compound  theory  remark  hopping diffusion barrier E<sub>hop</sub> along the lowest-barrier direction [eV]
single Pt atom adsorbed on Cu(111)  r2SCAN+rVV10  this method missed its lab check on barriers  0.051